DFT results

W<sub>8</sub>Ru (I4/mmm), (100)-oriented surface, 9.4 Å thick layer; r2SCAN+SOC (remark: doubtful: it includes the strain energy of another functional's geometry); surface energy: 4.23 J/m²
ScNbC2 (P63/mmc), (11-20) surface, 4.8 Å film; PET-MAD-S 1.6 (machine-learned potential); surface energy: 2.79 J/m²
CoPd<sub>3</sub> (P4/mmm), (110)-oriented surface, 5.7 Å thick layer; PBEsol; surface energy: 2.08 J/m²
AuZn2Ga (P4/mmm), (110) surface, 4.9 Å film; PBEsol; surface energy: 0.60 J/m²
TiTaCu (P4/nmm), (100)-oriented surface, 9.5 Å thick layer; r2SCAN+D3(BJ); surface energy: 2.83 J/m²
ReTe<sub>2</sub> (Pa-3), (001)-oriented surface, 6.5 Å thick layer; vdW-DF2 (remark: doubtful: it includes the strain energy of another functional's geometry); surface energy: 0.28 J/m²
FeB-type TiSi, (110)-oriented surface, 6.3 Å thick layer; PBEsol; surface energy: 2.11 J/m²
Mg<sub>4</sub>SeTe<sub>3</sub> (R3m), (11-20)-oriented surface, 8.9 Å thick layer; PBEsol+D3(BJ) (remark: doubtful: it includes the strain energy of another functional's geometry); surface energy: 0.58 J/m²
Ag2HgGeTe4 (I-42m), (100) surface, 9.5 Å film; r²SCAN; surface energy: 0.38 J/m²
Ta<sub>2</sub>NbGa<sub>2</sub> (P4/mbm), (100)-oriented surface, 10.3 Å thick layer; HSE06 (remark: doubtful: it includes the strain energy of another functional's geometry); surface energy: 2.94 J/m²
MoPd<sub>3</sub> (I4/mmm), (100)-oriented surface, 5.7 Å thick layer; MEAM (force field); surface energy: 1.97 J/m²
SmCoSb<sub>2</sub> (P4/nmm), (100)-oriented surface, 8.6 Å thick layer; PBEsol; surface energy: 0.90 J/m²
CaLaAsSe (R3m), (11-20) surface, 6.4 Å film; BEEF-vdW (remark: doubtful: it includes the strain energy of another functional's geometry); surface energy: 1.05 J/m²
Nb<sub>2</sub>Au (P4/nmm), (100)-oriented surface, 5.0 Å thick layer; LDA (remark: doubtful: it includes the strain energy of another functional's geometry); surface energy: 2.52 J/m²
CsAuClF<sub>2</sub> (C2/m), (100)-oriented surface, 9.4 Å thick layer; r²SCAN; surface energy: 0.21 J/m²
Ni2AuSn4 (R-3m), (11-20) surface, 10.5 Å film; WC (remark: doubtful: it includes the strain energy of another functional's geometry); surface energy: 0.95 J/m²